DFT results

| compound | symmetry | case | functional | N(E) within ~0.2 eV of EF [states/eV per atom] |
|---|---|---|---|---|
| Ta3W2Mo3 | Immm | (100) surface, 8.0 Å film | BLYP | 0.823 |